{"formula": "am-InGaZnO4", "case": "O atom (bonded to 1 In, 2 Ga and 1 Zn; 3.61 Å from the defect) at interstitial H (charge -1; as H on metal; nearest metals Zn at 1.7 Å, Ga at 1.7 Å, Ga at 3.1 Å, In at 3.4 Å and In at 3.4 Å)", "xc": "r²SCAN", "remark": "such values missed their lab check; a learned potential made the glass; usually not the lowest form at this charge; includes a lasting rearrangement of the glass; the sign means little, as η is near 1", "quadrupole coupling C_Q of ¹⁷O [MHz]": -0.60, "field-gradient asymmetry η": 0.95}